At the r2SCAN level, Pt3PdNi3 (R-3, No. 148) shows a volume of 13.5 Å³ per atom.
At the r²SCAN+rVV10 level, HgLa5Te4 (I4/m, No. 87) shows a volume of 33.6 Å³ per atom.